Calculated properties

Crystal, Space group, Case, Theory, Remark, Result
inverse Heusler Mn2CoGe, F-43m, -, PBEsol, doubtful, electronic density of states near the Fermi level (within about 0.2 eV) 0.836 states/eV per atom; average band velocity magnitude at EF 1.232 10⁵ m/s; spin polarisation of the electronic states near the Fermi level 97.02 %; highest spin magnetic moment among all atomic sites 2.651 μ_B; magnetocrystalline anisotropy K per atom (K > 0 for an easy axis) 0.000 meV per atom; magnetocrystalline anisotropy constant K (K > 0 for an easy axis) 0.000 MJ/m³
MnCoPd2Ni2, P2/m, "+1.5% uniaxial strain along [010], other dimensions held", PBEsol, -, electronic density of states near the Fermi level (within about 0.2 eV) 1.106 states/eV per atom; spin polarisation of the electronic states near the Fermi level -29.53 %; highest spin magnetic moment among all atomic sites 3.294 μ_B; strain energy Es 2.417 meV per atom; tension-positive uniaxial stress 4.249 GPa
VBAsO, P4/nmm, -, SCAN+rVV10, -, electronic density of states near the Fermi level (within about 0.2 eV) 0.305 states/eV per atom; spin polarisation of the electronic states near the Fermi level 81.82 %; highest spin magnetic moment among all atomic sites 2.313 μ_B
Al₆Se₃S₂, R-3m, fixed In₆Se₃S₂ cell, BEEF-vdW, -, electronic density of states near the Fermi level (within about 0.4 eV) 0.186 states/eV per atom
Ca₃YNP₂, Immm, +0.75% [001] uniaxial strain, r2SCAN, -, unit-cell parameter a 4.560 Å; b-axis lattice constant 4.589 Å; c-axis lattice parameter 14.98 Å; density ρ 3.021 g/cm^3; ⟨dNN⟩ 2.545 Å; distance from nitrogen to the closest atom in its first coordination shell 2.280 Å
RhCo₂Ni, Pmm2, +0.75% (001) biaxial strain, r2SCAN, -, net magnetic moment μ 1.34 μ_B/atom
V5WRu4, P4/mmm, -, MACE-MPA-0 (machine-learned potential), -, wavenumber of the lowest-lying optical phonon at the Brillouin zone centre (negative if imaginary) 63.36 cm⁻¹
ordered In₂Si₁.₅Ge₀.₅O₇, R-3m, -, MACE-MPA-0 (machine-learned potential), -, volume 10.1 Å3/atom